Computed values

Compound; Symmetry; Theory; Result
KMoO8P2; P2_1/c, #14; r2SCAN+U; "distance between the nearest phosphorus and oxygen atoms 1.48 Å; distance between the nearest molybdenum and oxygen atoms 1.68 Å; distance between the nearest potassium and oxygen atoms 2.60 Å"
In11Sn; P6/mmm, #191; DFT-r2SCAN; "unscreened Drude plasma frequency ħω_p 8.40 eV; lowest bare plasma energy over all polarisations 7.78 eV; lowest-energy plasmon 11.20 eV; localised surface plasmon Q factor (−ε1/ε2) for 633 nm light 2.7; solar absorptance of an opaque sample 9 %; T_vis of a 10 nm film 14 %"
Sc8IrGa2; C2/m; DFT-r2SCAN; "gallium 4p occupation number per atom 2.9; DOS-weighted average of E − EF over occupied Ga 4p states -2.04 eV"
As2InMgRb; C2/m, #12; r2SCAN+rVV10; formation enthalpy -0.63 eV/atom
AgLa5Si2; I4/mcm, #140; DFT-r2SCAN; "La 5d PDOS at EF (states/eV/La atom) 1.13; La 4f PDOS at EF (states/eV/La atom) 0.090; Ag 4d PDOS at EF (states/eV/Ag atom) 0.052; Si 3p PDOS at EF (states/eV/Si atom) 0.20"
C14H12Br4; P-1, #2; r2SCAN+rVV10; calculated Eg (direct) 2.80 eV
Ho3Li4PmTe8; R-3m, #166; r2SCAN+rVV10; formation enthalpy -1.52 eV/atom
BaNiTiS3; Cmcm; DFT-r2SCAN; "elastic tensor component C44 34.0 GPa; elastic tensor component C55 37.9 GPa; elastic tensor component C66 53.3 GPa"